Computed values

DFT-r2SCAN run on cubic LiTiRhPb [F-43m, no. 216], under 5 GPa pressure finished: lowest optical phonon frequency at Γ (imaginary shown as negative) = 173.4 cm-1, average electronic part of the relative permittivity = 20.54, static refractive index n(0) averaged over directions = 4.532, linear birefringence (e-ray index minus o-ray index) = 0.000
DFT-HSE06 run on MoSi [Pm-3m] finished: cell volume per atom = 13.8 A^3/atom